Q: What does B3LYP-D4/C-PCM give for the aqueous cleavage of the Si-O bond of Si(CH3)(OH)2-OSiH3 (a cluster model of a low-k organosilicate) by NH2OH (by its O) (associative attack at 1 molar etchant, with 3 more water molecules included explicitly) (remark: this method missed its lab check)?
A: The free energy difference at 25 °C between the two points that fix the ωB97M-V barrier (upper minus lower) is 98.9 kJ mol⁻¹.